Task: estimate the r²SCAN result for Pd6FeMn in Fm-3m (+3% biaxial strain in the (001) plane) (remark: doubtful).
Answer: spin polarization near the Fermi level -37.24 %

Task: estimate the LDA result for Co4GeSi3 in R3 (-1% uniaxial strain along [11-20]).
Answer: E(ε) − E(0) 1.047 meV/atom and axial stress under uniaxial loading (tensile positive) -3.163 GPa